Computed values

Within r2SCAN+rVV10, the TiN/o-Hf0.5Zr0.5O2/TiN stack in short circuit ((001)-oriented Pca2_1 film, Ti-terminated (111) electrodes) (8 cation planes thick, ordered alloy, rock-salt TiN strained to fit the film, abrupt single-domain model, polarization counted from cubic fluorite, with Sc in place of all the outermost cations and 1/2 O removed for each outermost cation at its top interface, polarized toward the top interface) (remark: not checked against measurements; the film became distorted at an interface) is found to have a film-center-to-bulk ratio of out-of-plane polarization of 89 %.